Q: What does rVV10 give for MoVS3Se (Pm)?
A: The bulk modulus B0 is 53 GPa.

Q: What does r2SCAN+D3(BJ) give for Al2TeS4 (C2/m, #12) (+3% shear strain between [010] and [100])?
A: The electron effective mass m* is 0.43 m₀.